Simulation summary

| Formula | Space group | Case | Method | E_strained − E_unstrained [meV atom⁻¹] | σ_shear [GPa] |
|---|---|---|---|---|---|
| Ta4BC | I422 | shear strain of +4.5% between the [001] and [100] directions | PET-OMAD-S (machine-learned potential) | 11.93 | 6.580 |
| ordered PbTe0.5S0.5 | P4/mmm | shear strain of +3.6% between the [110] and [001] directions | PBE | 1.947 | 0.550 |